Computed values

* InGaZnO₄ (R3m) containing 3.1×10²¹ cm⁻³ of Sb_In defects (25% of In sites), non-SOC calculation, crystal with distinct Ga and Zn layers, ordered array of charge-neutral dopants, undoped lattice constants from r2SCAN: TASK on r2SCAN geometries (remark: not checked against measurements) calculated mean energy of the Sb s level in the gap (above the valence band edge) 1.74 eV, calculated bottom of the Sb s level in the gap (above the valence band edge) 1.03 eV, calculated top of the Sb s level in the gap (above the valence band edge) 1.98 eV, filling of the Sb s level in the gap 100 %, share on Sb of the Sb s level in the gap 33 %